Crystal  Space group  Case  Functional  Remark  Energy relative to the P1 ordering with 100% unlike pairs [meV per atom]
triclinic ordered Cd0.5Hg0.5VO3  P1  P1 ordering, 50% unlike pairs  PBEsol  -  18.38
triclinic AlGaMgSe2TeS  P1  P1 ordering, 50% unlike pairs  PET-MAD-S 1.6 (machine-learned potential)  -  7.567
triclinic GaInZnSe3Te  P1  P1 ordering, 50% unlike pairs  vdW-DF-cx  doubtful: it includes the strain energy of another functional's geometry  13.07